reaction of H3PO4(aq) with the low-k SiOCH model cluster Si(OSiH3)2(OH)-CH3 that cleaves the Si–C bond, 3 further explicit waters, etchant at 1 mol/L, direct path with no adduct | ωB97M-V/C-PCM//B3LYP-D4 (remark: this method missed its lab check; the change with temperature is unreliable) | log10 of the reaction rate per bond in 1/s from the Eyring equation at 80 °C with 1 M etchant: -17.8 | log10 of the reaction rate per bond in 1/s from the Eyring equation at 160 °C with 1 M etchant: -14.3
aqueous-phase scission of the germanium–tin bond in GeH2(OH)-SnH3 (a molecular model for GeSn) by the F⁻ ion, 3 further explicit waters, etchant at 1 mol/L, direct path with no adduct | r²SCAN-D4/SMD//B3LYP-D4 (remark: this method missed its lab check) | log10 of the reaction rate per bond in 1/s from the Eyring equation at 25 °C with 1 M etchant: -5.5
aqueous H2O2–F⁻ oxidation of the Si–Si bond of SiH2F–SiH3 as a molecular model of silicon, 3 further explicit waters, etchant at 1 mol/L, its parts already together, multistep oxidation | ωB97M-V/C-PCM//B3LYP-D4 (remark: this method missed its lab check; the change with temperature is unreliable) | lg(k/s⁻¹) per bond from Eyring theory at 80 °C and c(preassociated etchant) = 1 mol/L: 5.2
the aqueous cleavage of the Ga-O bond of Ga(OH)F(H2O)-OGa(OH)2(H2O) (a cluster model of Ga2O3) by HF with H3O⁺, 3 further explicit waters, etchant at 1 mol/L, its parts already together, a path on which the metal first binds the new group | ωB97M-V/C-PCM//B3LYP-D4 (remark: this method missed its lab check; the change with temperature is unreliable; the metal has fewer neighbors than in many solids, so may react far more easily than its film; the metal may hold too few waters; ωB97M-V's barriers on metals are below measured ones; forms with a further bridge, which can be much lower, were left out) | lg(k/s⁻¹) per bond from Eyring theory at 80 °C and c(preassociated etchant) = 1 mol/L: 5.3
aqueous HF + HCl etch step that breaks the Si-N bond of the SiCN model cluster Si(CH2SiH3)(OH)2-NHSiH3, 3 further explicit waters, etchant at 1 mol/L, its parts already together, associative path | PBE0-D3(BJ)/SMD//B3LYP-D4 (remark: this method missed its lab check; the change with temperature is unreliable; ωB97M-V's Si-N barriers are far below those from measured etch rates) | lg(k/s⁻¹) per bond from Eyring theory at 80 °C and c(preassociated etchant) = 1 mol/L: 6.9
Si–N bond cleavage by F⁻ in the silicon nitride cluster model SiF3-N(SiH3)2 in aqueous solution, 6 further explicit waters, etchant at 1 mol/L, associative path | PBE0-D3(BJ)/SMD//B3LYP-D4 (remark: this method missed its lab check; the change with temperature is unreliable; ωB97M-V's Si-N barriers are far below those from measured etch rates) | log10 of the reaction rate per bond in 1/s from the Eyring equation at 80 °C with 1 M etchant: 6.4
aqueous Si–Ge oxidation reaction between H2SO5 and the SiH2(OH)–GeH3 molecular cluster model of SiGe, 3 further explicit waters, etchant at 1 mol/L, its parts already together, multistep oxidation | r²SCAN-D4/SMD//B3LYP-D4 (remark: this method missed its lab check; the change with temperature is unreliable; a lower path may exist; ωB97M-V's barriers for Ge and SiGe are far above those from measured etch rates) | lg(k/s⁻¹) per bond from Eyring theory at 80 °C and c(preassociated etchant) = 1 mol/L: 2.5 | lg(k/s⁻¹) per bond from Eyring theory at 130 °C and c(preassociated etchant) = 1 mol/L: 3.0
aqueous Si-N scission with HF2⁻ as the etching species (SiF3-NHSi(CH3)3 cluster for SiCN), 3 further explicit waters, etchant at 1 mol/L, associative path | LC-ωPBE-D3(BJ)/SMD//B3LYP-D4 (remark: this method missed its lab check; the change with temperature is unreliable; ωB97M-V's Si-N barriers are far below those from measured etch rates) | log10 of the reaction rate per bond in 1/s from the Eyring equation at 80 °C with 1 M etchant: 6.0
the aqueous cleavage of the Si-O bond of Si(OH)2F-OSi(OH)3 (a cluster model of SiO2) by H3PO4, no further explicit waters, etchant at 1 mol/L, associative path | PBE0-D3(BJ)/SMD//B3LYP-D4 (remark: this method missed its lab check; the change with temperature is unreliable) | log10 of the reaction rate per bond in 1/s from the Eyring equation at 80 °C with 1 M etchant: 2.9 | log10 of the reaction rate per bond in 1/s from the Eyring equation at 160 °C with 1 M etchant: 2.8
HF-induced splitting of In(OH)2(H2O)-PH2 (InP model cluster) at its In–P bond under aqueous conditions, no further explicit waters, etchant at 1 mol/L, a path on which the metal first binds the new group | PBE0-D3(BJ)/SMD//B3LYP-D4 (remark: this method missed its lab check; the metal has fewer neighbors than in many solids, so may react far more easily than its film; the metal may hold too few waters; ωB97M-V's barriers on metals are below measured ones) | log10 of the reaction rate per bond in 1/s from the Eyring equation at 25 °C with 1 M etchant: -3.3
H3O⁺-assisted hydrolysis of AlCl2(H2O)–NHAl(OH)2(H2O) (a cluster mimicking AlN) at the Al–N bond in water, 3 further explicit waters, etchant at 1 mol/L, hydrolysis | r²SCAN-D4/SMD//B3LYP-D4 (remark: this method missed its lab check; the change with temperature is unreliable; the metal has fewer neighbors than in many solids, so may react far more easily than its film; the metal may hold too few waters; ωB97M-V's barriers on metals are below measured ones; forms with a further bridge, which can be much lower, were left out) | log10 of the reaction rate per bond in 1/s from the Eyring equation at 80 °C with 1 M etchant: 6.3 | log10 of the reaction rate per bond in 1/s from the Eyring equation at 160 °C with 1 M etchant: 6.8
attack by the O atom of aqueous NH2OH on SiO2 (modeled by the SiF3-OSiH3 cluster) with rupture of the Si–O bond, 3 further explicit waters, etchant at 1 mol/L, associative path | LC-ωPBE-D3(BJ)/SMD//B3LYP-D4 (remark: this method missed its lab check; the change with temperature is unreliable) | log10 of the reaction rate per bond in 1/s from the Eyring equation at 80 °C with 1 M etchant: 6.9
H3PO4-induced splitting of Sn(OH)3-OSn(OH)3 (SnO2 model cluster) at its Sn–O bond under aqueous conditions, 1 further explicit water, etchant at 1 mol/L, a path on which the metal first binds the new group | PBE0-D3(BJ)/SMD//B3LYP-D4 (remark: this method missed its lab check; the change with temperature is unreliable; rough, as its top isn't a saddle; the metal has fewer neighbors than in many solids, so may react far more easily than its film; the metal may hold too few waters; ωB97M-V's barriers on metals are below measured ones; forms with a further bridge, which can be much lower, were left out) | log10 of the reaction rate per bond in 1/s from the Eyring equation at 80 °C with 1 M etchant: 7.2 | log10 of the reaction rate per bond in 1/s from the Eyring equation at 160 °C with 1 M etchant: 8.2
aqueous cleavage of the Ga-N bond of [Ga(OH)3-NH2]⁻ (a cluster model of GaN in an alkali) by F⁻, 3 further explicit waters, etchant at 1 mol/L, a path on which the metal first binds the new group | PBE0-D3(BJ)/SMD//B3LYP-D4 (remark: this method missed its lab check; the change with temperature is unreliable; continuum solvation is poor at so high a charge; the metal has fewer neighbors than in many solids, so may react far more easily than its film; the metal may hold too few waters; ωB97M-V's barriers on metals are below measured ones) | log10 of the reaction rate per bond in 1/s from the Eyring equation at 80 °C with 1 M etchant: 3.2
the aqueous cleavage of the Sn-O bond of Sn(CH3)(OH)2-OSn(OH)2CH3 (a cluster model of a tin-oxo resist) by oxalic acid, 3 further explicit waters, etchant at 1 mol/L, a path on which the metal first binds the new group | r²SCAN-D4/SMD//B3LYP-D4 (remark: this method missed its lab check; the change with temperature is unreliable; the metal has fewer neighbors than in many solids, so may react far more easily than its film; the metal may hold too few waters; ωB97M-V's barriers on metals are below measured ones; forms with a further bridge, which can be much lower, were left out) | log10 of the reaction rate per bond in 1/s from the Eyring equation at 80 °C with 1 M etchant: 7.3
aqueous oxidation of the Si-Si bond of SiH2(NH2)-SiH3 (a cluster model of silicon-rich nitride) by H2O2, 3 further explicit waters, etchant at 1 mol/L, multistep oxidation | LC-ωPBE-D3(BJ)/SMD//B3LYP-D4 (remark: this method missed its lab check; the change with temperature is unreliable; probably overstates the barrier, as another protonated group would leave first) | log10 of the reaction rate per bond in 1/s from the Eyring equation at 80 °C with 1 M etchant: -0.1
Si–N bond-breaking reaction between HF2⁻ and a cluster mimicking silicon nitride (SiF3-NHSiH3) under aqueous conditions, 1 further explicit water, etchant at 1 mol/L, associative path | DLPNO-CCSD(T)/CBS//B3LYP-D4 plus ωB97M-V/SMD solvation (remark: this method missed its lab check; the change with temperature is unreliable; with so few waters the barrier may be far off; ωB97M-V's Si-N barriers are far below those from measured etch rates) | log10 of the reaction rate per bond in 1/s from the Eyring equation at 80 °C with 1 M etchant: 7.1
Ge(OH)F2-GeH3 + HF reaction in water (Ge-Ge cleavage, Ge cluster model), 3 further explicit waters, etchant at 1 mol/L, associative path | PBE0-D3(BJ)/SMD//B3LYP-D4 (remark: this method missed its lab check; the change with temperature is unreliable; ωB97M-V's barriers for Ge and SiGe are far above those from measured etch rates) | log10 of the reaction rate per bond in 1/s from the Eyring equation at 80 °C with 1 M etchant: -17.6
Si-Ge bond oxidation by H2O2 + F⁻ (aqueous, SiGe cluster model SiH(OH)2-GeH3), 3 further explicit waters, etchant at 1 mol/L, its parts already together, multistep oxidation | LC-ωPBE-D3(BJ)/SMD//B3LYP-D4 (remark: this method missed its lab check; the change with temperature is unreliable; ωB97M-V's barriers for Ge and SiGe are far above those from measured etch rates) | lg(k/s⁻¹) per bond from Eyring theory at 80 °C and c(preassociated etchant) = 1 mol/L: -1.2
B-O bond-breaking reaction in wet etching of borosilicate glass (modeled as a BF2-OSi(OH)3 cluster) by aqueous H3PO4, 3 further explicit waters, etchant at 1 mol/L, associative path | PBE0-D3(BJ)/SMD//B3LYP-D4 (remark: this method missed its lab check; rough, as its top isn't a saddle) | log10 of the reaction rate per bond in 1/s from the Eyring equation at 25 °C with 1 M etchant: -0.1
aqueous cleavage of the Si-O bond of SiF-O at a corner of the cage Si4O6, whose other corners bear H (a cluster model of SiO2) by F⁻, 3 further explicit waters, etchant at 1 mol/L, associative path | r²SCAN-D4/SMD//B3LYP-D4 (remark: this method missed its lab check; the change with temperature is unreliable) | log10 of the reaction rate per bond in 1/s from the Eyring equation at 80 °C with 1 M etchant: 6.5
Si-O bond-breaking step in wet etching of low-k OSG (modeled by the Si(OSiH3)2(CH3)-OSiH3 cluster) by H3PO4 plus H3O⁺ in water, 3 further explicit waters, etchant at 1 mol/L, its parts already together, direct path with no adduct | PBE0-D3(BJ)/SMD//B3LYP-D4 (remark: this method missed its lab check; the change with temperature is unreliable) | lg(k/s⁻¹) per bond from Eyring theory at 80 °C and c(preassociated etchant) = 1 mol/L: -0.7 | lg(k/s⁻¹) per bond from Eyring theory at 160 °C and c(preassociated etchant) = 1 mol/L: -0.1
the aqueous oxidation of the Ge-Si bond of Ge(OH)2-Si on an edge of a ten-atom cage cut from silicon and capped with H, as on a (100) face, with Si elsewhere (a cluster model of SiGe) by peracetic acid, 3 further explicit waters, etchant at 1 mol/L, multistep oxidation | ωB97M-V/C-PCM//B3LYP-D4 (remark: this method missed its lab check; the change with temperature is unreliable; ωB97M-V's barriers for Ge and SiGe are far above those from measured etch rates) | log10 of the reaction rate per bond in 1/s from the Eyring equation at 80 °C with 1 M etchant: -4.2
B-O bond-breaking reaction in wet etching of borosilicate glass (modeled as a B(OH)2-OSi(OH)3 cluster) by aqueous H3PO4, no further explicit waters, etchant at 1 mol/L, associative path | ωB97M-V/C-PCM//B3LYP-D4 (remark: this method missed its lab check; the change with temperature is unreliable) | log10 of the reaction rate per bond in 1/s from the Eyring equation at 80 °C with 1 M etchant: 3.9 | log10 of the reaction rate per bond in 1/s from the Eyring equation at 160 °C with 1 M etchant: 3.9